Calculations on Tl₂Ac₂HfS₆ [C2/m, No. 12] with r2SCAN+rVV10 shifted to the HSE06 gap yield a principal refractive index at 589 nm (axis close to the bc-plane normal) of 2.59, a refractive index n_b at 589 nm of 2.67 and a n(589 nm) at 6° from c of 2.70. Calculations on Li₂Ba₂BiP [P6̄m2, No. 187] with r2SCAN+rVV10 yield an energy separation between the two highest valence bands of 0.00 eV.